We ran PBEsol on EuGaO3 (C2/m) (uniaxially strained by +1.6% along [100]) and found that its distance from Eu to its farthest first-shell neighbor is 2.424 Å and its average transverse strain is -0.548 %.

When Al8EuSc (C2/m) (uniaxially strained by -1.5% along [010]) is calculated with LDA, the distance from Eu to its farthest first-shell neighbor is 3.624 Å and the average transverse strain is 0.602 %.